Relaxed structures from a DFT study of Al(CH3)2ClI adsorbed on Al/Cu-terminated η2-CuAl(001) (axes b < c < a)

They can include metastable forms and reference structures, such as a clean host or a free molecule. Learned potentials proposed many of the starting structures, and made any amorphous part.

A slab (Al61C2ClCu55H6I), relaxed in rev-vdW-DF2 with the first 80 atoms held:
126
Lattice="11.861 0 0 -5.7262 10.3872 0 0 0 30" pbc="T T F"
Al 3.222 1.439 6
Cu 5.719 1.651 6.026
Al -0.295 3.516 6
Cu 2.202 3.728 6.026
Al 8.048 5.594 6
Cu -1.315 5.806 6.026
Al 4.531 7.671 6
Cu 7.028 7.883 6.026
Al 1.013 9.749 6
Cu 3.511 9.961 6.026
Al 8.217 1.863 6.053
Al 4.699 3.94 6.053
Al 1.182 6.018 6.053
Al -2.335 8.095 6.053
Al 6.008 10.173 6.053
Cu 1.074 1.818 7.314
Cu 9.417 3.895 7.314
Cu 5.9 5.973 7.314
Cu 2.382 8.05 7.314
Cu -1.135 10.128 7.314
Cu 10.333 1.429 7.399
Cu 6.815 3.507 7.399
Cu 3.298 5.584 7.399
Cu -0.219 7.662 7.399
Cu -3.737 9.739 7.399
Al 5.745 1.694 8.638
Al 2.228 3.772 8.638
Al -1.29 5.849 8.638
Al 7.054 7.926 8.638
Al 3.536 10.004 8.638
Al 2.954 0.985 8.86
Al -0.563 3.063 8.86
Al 7.78 5.14 8.86
Al 4.263 7.217 8.86
Al 0.745 9.295 8.86
Al 0.163 0.276 9.083
Al 8.507 2.353 9.083
Al 4.989 4.431 9.083
Al 1.472 6.508 9.083
Al -2.046 8.586 9.083
Cu 7.436 0.541 10.321
Cu 3.919 2.618 10.321
Cu 0.401 4.696 10.321
Cu -3.116 6.773 10.321
Cu 5.227 8.851 10.321
Cu 4.834 0.152 10.406
Cu 1.317 2.229 10.406
Cu -2.201 4.307 10.406
Cu 6.143 6.384 10.406
Cu 2.625 8.462 10.406
Al 9.552 0.107 11.668
Cu 0.189 0.319 11.694
Al 2.686 0.531 11.72
Al 6.035 2.185 11.668
Cu 8.532 2.397 11.694
Al -0.832 2.608 11.72
Al 2.517 4.262 11.668
Cu 5.015 4.474 11.694
Al 7.512 4.686 11.72
Al -1 6.34 11.668
Cu 1.497 6.551 11.694
Al 3.995 6.763 11.72
Al -4.518 8.417 11.668
Cu -2.02 8.629 11.694
Al 0.477 8.841 11.72
Cu 7.404 0.486 12.982
Cu 3.886 2.564 12.982
Cu 0.369 4.641 12.982
Cu -3.148 6.718 12.982
Cu 5.195 8.796 12.982
Cu 4.802 0.097 13.067
Cu 1.284 2.175 13.067
Cu -2.233 4.252 13.067
Cu 6.111 6.33 13.067
Cu 2.593 8.407 13.067
Al 0.214 0.362 14.305
Al 8.557 2.44 14.305
Al 5.04 4.517 14.305
Al 1.523 6.595 14.305
Al -1.995 8.672 14.305
Al 2.274 3.839 14.536
Al -1.249 5.918 14.537
Al 7.09 8 14.537
Al 5.776 1.74 14.566
Al 3.562 10.055 14.564
Al 2.961 1.046 14.745
Al 4.311 7.253 14.744
Al 0.764 9.325 14.705
Al -0.532 3.118 14.755
Al 7.814 5.195 14.752
Cu 10.256 1.301 16.061
Cu 6.741 3.38 16.052
Cu 3.22 5.456 16.072
Cu -0.296 7.532 16.066
Cu -3.811 9.61 16.072
Cu 7.703 0.99 16.174
Cu 4.209 3.055 16.199
Cu 0.674 5.15 16.191
Cu -2.85 7.232 16.189
Cu 5.469 9.316 16.198
Al 0.601 1.009 17.113
Al 8.933 3.08 17.119
Al 5.42 5.168 17.112
Al 1.923 7.279 17.109
Al -1.588 9.351 17.109
Cu 3.071 1.156 17.246
Cu 4.356 7.401 17.242
Cu 0.853 9.475 17.185
Cu -0.461 3.232 17.259
Al 2.022 3.396 17.314
Cu 7.878 5.314 17.255
Al -1.511 5.476 17.313
Al 6.823 7.567 17.315
Al 5.588 1.374 17.497
Al 3.333 9.709 17.497
Cl 9.483 0.038 19.724
H 0.476 8.735 19.754
I 6.164 2.163 20.097
C 0.846 8.821 20.79
H 1.458 7.927 20.997
Al 7.604 0.069 21.089
H -0.031 8.791 21.456
H 8.842 1.669 22.687
C 8.281 0.729 22.799
H 3.231 10.379 23.261
H 7.459 0.913 23.508

A slab (Al61C2ClCu55H6I), relaxed in rev-vdW-DF2 with the first 80 atoms held:
126
Lattice="11.861 0 0 -5.7262 10.3872 0 0 0 30" pbc="T T F"
Al 3.222 1.439 6
Cu 5.719 1.651 6.026
Al -0.295 3.516 6
Cu 2.202 3.728 6.026
Al 8.048 5.594 6
Cu -1.315 5.806 6.026
Al 4.531 7.671 6
Cu 7.028 7.883 6.026
Al 1.013 9.749 6
Cu 3.511 9.961 6.026
Al 8.217 1.863 6.053
Al 4.699 3.94 6.053
Al 1.182 6.018 6.053
Al -2.335 8.095 6.053
Al 6.008 10.173 6.053
Cu 1.074 1.818 7.314
Cu 9.417 3.895 7.314
Cu 5.9 5.973 7.314
Cu 2.382 8.05 7.314
Cu -1.135 10.128 7.314
Cu 10.333 1.429 7.399
Cu 6.815 3.507 7.399
Cu 3.298 5.584 7.399
Cu -0.219 7.662 7.399
Cu -3.737 9.739 7.399
Al 5.745 1.694 8.638
Al 2.228 3.772 8.638
Al -1.29 5.849 8.638
Al 7.054 7.926 8.638
Al 3.536 10.004 8.638
Al 2.954 0.985 8.86
Al -0.563 3.063 8.86
Al 7.78 5.14 8.86
Al 4.263 7.217 8.86
Al 0.745 9.295 8.86
Al 0.163 0.276 9.083
Al 8.507 2.353 9.083
Al 4.989 4.431 9.083
Al 1.472 6.508 9.083
Al -2.046 8.586 9.083
Cu 7.436 0.541 10.321
Cu 3.919 2.618 10.321
Cu 0.401 4.696 10.321
Cu -3.116 6.773 10.321
Cu 5.227 8.851 10.321
Cu 4.834 0.152 10.406
Cu 1.317 2.229 10.406
Cu -2.201 4.307 10.406
Cu 6.143 6.384 10.406
Cu 2.625 8.462 10.406
Al 9.552 0.107 11.668
Cu 0.189 0.319 11.694
Al 2.686 0.531 11.72
Al 6.035 2.185 11.668
Cu 8.532 2.397 11.694
Al -0.832 2.608 11.72
Al 2.517 4.262 11.668
Cu 5.015 4.474 11.694
Al 7.512 4.686 11.72
Al -1 6.34 11.668
Cu 1.497 6.551 11.694
Al 3.995 6.763 11.72
Al -4.518 8.417 11.668
Cu -2.02 8.629 11.694
Al 0.477 8.841 11.72
Cu 7.404 0.486 12.982
Cu 3.886 2.564 12.982
Cu 0.369 4.641 12.982
Cu -3.148 6.718 12.982
Cu 5.195 8.796 12.982
Cu 4.802 0.097 13.067
Cu 1.284 2.175 13.067
Cu -2.233 4.252 13.067
Cu 6.111 6.33 13.067
Cu 2.593 8.407 13.067
Al 0.214 0.362 14.305
Al 8.557 2.44 14.305
Al 5.04 4.517 14.305
Al 1.523 6.595 14.305
Al -1.995 8.672 14.305
Al 5.782 1.76 14.523
Al 2.267 3.834 14.524
Al -1.242 5.92 14.525
Al 7.1 8.001 14.521
Al 3.573 10.079 14.526
Al 2.974 1.02 14.721
Al 0.774 9.335 14.749
Al -0.541 3.108 14.752
Al 7.807 5.19 14.756
Al 4.292 7.263 14.751
Cu 10.284 1.266 16.094
Cu 6.732 3.36 16.07
Cu 3.209 5.44 16.068
Cu -2.869 7.199 16.145
Cu -0.338 7.54 16.094
Cu 5.479 9.269 16.133
Cu -3.817 9.597 16.083
Cu 7.691 0.97 16.168
Cu 4.173 3.048 16.162
Cu 0.654 5.123 16.168
Al 8.93 3.048 17.12
Al 5.406 5.137 17.123
Al 1.875 7.213 17.119
Cu 3.033 1.116 17.196
Cu -0.472 3.191 17.25
Cu 0.819 9.437 17.244
Al 5.475 1.243 17.253
Al 1.966 3.318 17.257
Cu 7.869 5.286 17.261
Al -1.521 5.448 17.29
Cu 4.346 7.365 17.255
Al 6.823 7.542 17.294
Al 3.3 9.608 17.291
Al 0.543 0.864 17.406
Al -1.709 9.201 17.411
Cl -2.076 8.554 19.677
H 3.564 1.909 19.878
I 0.207 0.094 20.061
C 3.69 1.457 20.874
H 4.771 1.308 21.037
Al -3.005 10.157 21.076
H 3.336 2.189 21.618
H -3.863 8.253 22.59
C -3.302 9.186 22.746
H -2.342 8.922 23.218
H -3.867 9.799 23.467

A slab (Al61C2ClCu55H6I), relaxed in rev-vdW-DF2 with the first 80 atoms held:
126
Lattice="11.861 0 0 -5.7262 10.3872 0 0 0 30" pbc="T T F"
Al 3.222 1.439 6
Cu 5.719 1.651 6.026
Al -0.295 3.516 6
Cu 2.202 3.728 6.026
Al 8.048 5.594 6
Cu -1.315 5.806 6.026
Al 4.531 7.671 6
Cu 7.028 7.883 6.026
Al 1.013 9.749 6
Cu 3.511 9.961 6.026
Al 8.217 1.863 6.053
Al 4.699 3.94 6.053
Al 1.182 6.018 6.053
Al -2.335 8.095 6.053
Al 6.008 10.173 6.053
Cu 1.074 1.818 7.314
Cu 9.417 3.895 7.314
Cu 5.9 5.973 7.314
Cu 2.382 8.05 7.314
Cu -1.135 10.128 7.314
Cu 10.333 1.429 7.399
Cu 6.815 3.507 7.399
Cu 3.298 5.584 7.399
Cu -0.219 7.662 7.399
Cu -3.737 9.739 7.399
Al 5.745 1.694 8.638
Al 2.228 3.772 8.638
Al -1.29 5.849 8.638
Al 7.054 7.926 8.638
Al 3.536 10.004 8.638
Al 2.954 0.985 8.86
Al -0.563 3.063 8.86
Al 7.78 5.14 8.86
Al 4.263 7.217 8.86
Al 0.745 9.295 8.86
Al 0.163 0.276 9.083
Al 8.507 2.353 9.083
Al 4.989 4.431 9.083
Al 1.472 6.508 9.083
Al -2.046 8.586 9.083
Cu 7.436 0.541 10.321
Cu 3.919 2.618 10.321
Cu 0.401 4.696 10.321
Cu -3.116 6.773 10.321
Cu 5.227 8.851 10.321
Cu 4.834 0.152 10.406
Cu 1.317 2.229 10.406
Cu -2.201 4.307 10.406
Cu 6.143 6.384 10.406
Cu 2.625 8.462 10.406
Al 9.552 0.107 11.668
Cu 0.189 0.319 11.694
Al 2.686 0.531 11.72
Al 6.035 2.185 11.668
Cu 8.532 2.397 11.694
Al -0.832 2.608 11.72
Al 2.517 4.262 11.668
Cu 5.015 4.474 11.694
Al 7.512 4.686 11.72
Al -1 6.34 11.668
Cu 1.497 6.551 11.694
Al 3.995 6.763 11.72
Al -4.518 8.417 11.668
Cu -2.02 8.629 11.694
Al 0.477 8.841 11.72
Cu 7.404 0.486 12.982
Cu 3.886 2.564 12.982
Cu 0.369 4.641 12.982
Cu -3.148 6.718 12.982
Cu 5.195 8.796 12.982
Cu 4.802 0.097 13.067
Cu 1.284 2.175 13.067
Cu -2.233 4.252 13.067
Cu 6.111 6.33 13.067
Cu 2.593 8.407 13.067
Al 0.214 0.362 14.305
Al 8.557 2.44 14.305
Al 5.04 4.517 14.305
Al 1.523 6.595 14.305
Al -1.995 8.672 14.305
Al 5.786 1.765 14.534
Al 2.276 3.836 14.529
Al -1.242 5.931 14.511
Al 7.085 7.984 14.549
Al 3.575 10.072 14.529
Al 4.271 7.272 14.734
Al 2.987 1.039 14.757
Al -0.532 3.122 14.758
Al 7.844 5.193 14.804
Al 0.775 9.35 14.758
Cu 10.262 1.29 16.061
Cu 6.738 3.383 16.059
Cu 3.216 5.45 16.062
Cu -0.299 7.528 16.066
Cu -3.814 9.604 16.061
Cu 7.702 0.985 16.189
Cu 4.19 3.072 16.201
Cu 0.669 5.133 16.161
Cu -2.882 7.216 16.206
Cu 5.502 9.284 16.168
Al 0.591 0.995 17.122
Al 8.941 3.069 17.105
Al 5.428 5.199 17.103
Al 1.901 7.229 17.122
Al -1.618 9.308 17.122
Cu 4.364 7.385 17.227
Cu 3.054 1.149 17.262
Al 5.529 1.32 17.32
Cu -0.467 3.224 17.265
Al 2.003 3.393 17.311
Al -1.505 5.466 17.265
Cu 0.847 9.456 17.264
Al 3.329 9.623 17.311
Cu 7.87 5.3 17.372
Al 6.856 7.632 17.489
H -1.467 7.145 19.527
Cl 7.101 8.406 19.705
I 7.488 4.61 20.087
C -1.65 7.21 20.614
H -1.293 8.202 20.939
H -1.011 6.454 21.099
Al -3.539 6.959 21.075
H 6.457 7.04 22.85
C 7.547 7.193 22.852
H -4.119 8.207 23.237
H 7.981 6.479 23.57

A slab (Al61C2ClCu55H6I), relaxed in rev-vdW-DF2 with the first 80 atoms held:
126
Lattice="11.861 0 0 -5.7262 10.3872 0 0 0 30" pbc="T T F"
Al 3.222 1.439 6
Cu 5.719 1.651 6.026
Al -0.295 3.516 6
Cu 2.202 3.728 6.026
Al 8.048 5.594 6
Cu -1.315 5.806 6.026
Al 4.531 7.671 6
Cu 7.028 7.883 6.026
Al 1.013 9.749 6
Cu 3.511 9.961 6.026
Al 8.217 1.863 6.053
Al 4.699 3.94 6.053
Al 1.182 6.018 6.053
Al -2.335 8.095 6.053
Al 6.008 10.173 6.053
Cu 1.074 1.818 7.314
Cu 9.417 3.895 7.314
Cu 5.9 5.973 7.314
Cu 2.382 8.05 7.314
Cu -1.135 10.128 7.314
Cu 10.333 1.429 7.399
Cu 6.815 3.507 7.399
Cu 3.298 5.584 7.399
Cu -0.219 7.662 7.399
Cu -3.737 9.739 7.399
Al 5.745 1.694 8.638
Al 2.228 3.772 8.638
Al -1.29 5.849 8.638
Al 7.054 7.926 8.638
Al 3.536 10.004 8.638
Al 2.954 0.985 8.86
Al -0.563 3.063 8.86
Al 7.78 5.14 8.86
Al 4.263 7.217 8.86
Al 0.745 9.295 8.86
Al 0.163 0.276 9.083
Al 8.507 2.353 9.083
Al 4.989 4.431 9.083
Al 1.472 6.508 9.083
Al -2.046 8.586 9.083
Cu 7.436 0.541 10.321
Cu 3.919 2.618 10.321
Cu 0.401 4.696 10.321
Cu -3.116 6.773 10.321
Cu 5.227 8.851 10.321
Cu 4.834 0.152 10.406
Cu 1.317 2.229 10.406
Cu -2.201 4.307 10.406
Cu 6.143 6.384 10.406
Cu 2.625 8.462 10.406
Al 9.552 0.107 11.668
Cu 0.189 0.319 11.694
Al 2.686 0.531 11.72
Al 6.035 2.185 11.668
Cu 8.532 2.397 11.694
Al -0.832 2.608 11.72
Al 2.517 4.262 11.668
Cu 5.015 4.474 11.694
Al 7.512 4.686 11.72
Al -1 6.34 11.668
Cu 1.497 6.551 11.694
Al 3.995 6.763 11.72
Al -4.518 8.417 11.668
Cu -2.02 8.629 11.694
Al 0.477 8.841 11.72
Cu 7.404 0.486 12.982
Cu 3.886 2.564 12.982
Cu 0.369 4.641 12.982
Cu -3.148 6.718 12.982
Cu 5.195 8.796 12.982
Cu 4.802 0.097 13.067
Cu 1.284 2.175 13.067
Cu -2.233 4.252 13.067
Cu 6.111 6.33 13.067
Cu 2.593 8.407 13.067
Al 0.214 0.362 14.305
Al 8.557 2.44 14.305
Al 5.04 4.517 14.305
Al 1.523 6.595 14.305
Al -1.995 8.672 14.305
Al 5.777 1.763 14.532
Al -1.243 5.915 14.526
Al 7.096 7.997 14.532
Al 3.578 10.075 14.534
Al 2.253 3.818 14.562
Al 2.993 1.007 14.715
Al -0.563 3.109 14.719
Al 7.809 5.195 14.758
Al 4.293 7.268 14.759
Al 0.78 9.345 14.758
Cu 10.283 1.276 16.082
Cu 6.737 3.37 16.067
Cu 3.216 5.444 16.075
Cu -0.3 7.526 16.067
Cu -3.844 9.621 16.075
Cu 7.695 0.981 16.176
Cu 4.159 3.073 16.178
Cu 0.684 5.125 16.182
Cu -2.856 7.213 16.175
Cu 5.49 9.293 16.174
Al 8.944 3.062 17.107
Al 5.418 5.149 17.121
Al 1.896 7.229 17.123
Al -1.635 9.309 17.11
Cu 3.039 1.147 17.185
Cu -0.456 3.209 17.194
Al 5.502 1.323 17.302
Cu 7.883 5.293 17.263
Al -1.5 5.455 17.289
Cu 4.359 7.378 17.265
Al 6.833 7.546 17.31
Cu 0.832 9.458 17.263
Al 3.313 9.627 17.312
Al 0.559 0.941 17.391
Al 2.006 3.396 17.474
Cl 2.424 3.875 19.759
H -1.208 3.766 19.997
I 0.413 0.36 20.105
C -0.796 3.818 21.018
Al 0.886 2.834 21.174
H -0.657 4.884 21.265
H -1.557 3.41 21.703
H 2.824 1.907 22.596
C 1.907 2.48 22.801
H 2.205 3.422 23.29
H 1.311 1.906 23.527

A slab (Al61C2ClCu55H6I), relaxed in rev-vdW-DF2 with the first 80 atoms held:
126
Lattice="11.861 0 0 -5.7262 10.3872 0 0 0 30" pbc="T T F"
Al 3.222 1.439 6
Cu 5.719 1.651 6.026
Al -0.295 3.516 6
Cu 2.202 3.728 6.026
Al 8.048 5.594 6
Cu -1.315 5.806 6.026
Al 4.531 7.671 6
Cu 7.028 7.883 6.026
Al 1.013 9.749 6
Cu 3.511 9.961 6.026
Al 8.217 1.863 6.053
Al 4.699 3.94 6.053
Al 1.182 6.018 6.053
Al -2.335 8.095 6.053
Al 6.008 10.173 6.053
Cu 1.074 1.818 7.314
Cu 9.417 3.895 7.314
Cu 5.9 5.973 7.314
Cu 2.382 8.05 7.314
Cu -1.135 10.128 7.314
Cu 10.333 1.429 7.399
Cu 6.815 3.507 7.399
Cu 3.298 5.584 7.399
Cu -0.219 7.662 7.399
Cu -3.737 9.739 7.399
Al 5.745 1.694 8.638
Al 2.228 3.772 8.638
Al -1.29 5.849 8.638
Al 7.054 7.926 8.638
Al 3.536 10.004 8.638
Al 2.954 0.985 8.86
Al -0.563 3.063 8.86
Al 7.78 5.14 8.86
Al 4.263 7.217 8.86
Al 0.745 9.295 8.86
Al 0.163 0.276 9.083
Al 8.507 2.353 9.083
Al 4.989 4.431 9.083
Al 1.472 6.508 9.083
Al -2.046 8.586 9.083
Cu 7.436 0.541 10.321
Cu 3.919 2.618 10.321
Cu 0.401 4.696 10.321
Cu -3.116 6.773 10.321
Cu 5.227 8.851 10.321
Cu 4.834 0.152 10.406
Cu 1.317 2.229 10.406
Cu -2.201 4.307 10.406
Cu 6.143 6.384 10.406
Cu 2.625 8.462 10.406
Al 9.552 0.107 11.668
Cu 0.189 0.319 11.694
Al 2.686 0.531 11.72
Al 6.035 2.185 11.668
Cu 8.532 2.397 11.694
Al -0.832 2.608 11.72
Al 2.517 4.262 11.668
Cu 5.015 4.474 11.694
Al 7.512 4.686 11.72
Al -1 6.34 11.668
Cu 1.497 6.551 11.694
Al 3.995 6.763 11.72
Al -4.518 8.417 11.668
Cu -2.02 8.629 11.694
Al 0.477 8.841 11.72
Cu 7.404 0.486 12.982
Cu 3.886 2.564 12.982
Cu 0.369 4.641 12.982
Cu -3.148 6.718 12.982
Cu 5.195 8.796 12.982
Cu 4.802 0.097 13.067
Cu 1.284 2.175 13.067
Cu -2.233 4.252 13.067
Cu 6.111 6.33 13.067
Cu 2.593 8.407 13.067
Al 0.214 0.362 14.305
Al 8.557 2.44 14.305
Al 5.04 4.517 14.305
Al 1.523 6.595 14.305
Al -1.995 8.672 14.305
Al 2.277 3.853 14.512
Al -1.255 5.92 14.53
Al 7.096 7.997 14.534
Al 3.577 10.071 14.529
Al 5.777 1.746 14.554
Al 0.791 9.329 14.738
Al 2.966 1.061 14.79
Al -0.529 3.118 14.758
Al 7.812 5.195 14.752
Al 4.296 7.269 14.759
Cu 10.245 1.299 16.061
Cu 6.738 3.376 16.051
Cu 3.22 5.449 16.07
Cu -0.295 7.525 16.062
Cu -3.809 9.61 16.068
Cu 7.683 0.991 16.17
Cu 4.192 3.04 16.197
Cu 0.657 5.14 16.163
Cu -2.848 7.227 16.195
Cu 5.486 9.295 16.185
Al 0.578 1 17.108
Al 8.928 3.073 17.125
Al 5.416 5.147 17.128
Al 1.896 7.231 17.126
Al -1.583 9.341 17.095
Cu 0.845 9.466 17.234
Cu 3.052 1.143 17.34
Cu -0.468 3.223 17.266
Al 2 3.4 17.27
Cu 7.878 5.306 17.256
Al -1.512 5.469 17.311
Cu 4.356 7.38 17.266
Al 6.832 7.554 17.318
Al 3.305 9.638 17.311
Al 5.583 1.388 17.497
H 3.151 4.254 19.515
Cl 2.617 0.578 19.871
I 6.117 2.138 20.076
C 2.835 3.968 20.535
H 1.732 3.988 20.563
Al 3.539 2.218 21.091
H 3.195 4.77 21.201
H 4.218 0.665 23.032
C 3.745 1.655 22.951
H 2.763 1.594 23.448
H 4.358 2.369 23.522
